Calculated properties

With PET-OMat-S (machine-learned potential), we obtain for monoclinic Sn2Cu3Sb2 (#8) a minimum optical phonon frequency ω_min at the Γ point (imaginary modes negative) of 54.27 cm^-1.